Formula	Space group	Method	Result
monoclinic BiAu2Cs5	C2/m	PBE	volume 65.7 Å^3/atom
orthorhombic WCsOF5	Imm2	HSE06+D3	computed direct band gap 6.26 eV; crystal density 3.77 g/cm³; energy above the convex hull of competing phases 63 meV per atom
PtAu2Cl4	C2/m	HSE06	computed bandgap energy 2.71 eV
GdPtSn	F-43m	r²SCAN	volume 24.6 Å^3/atom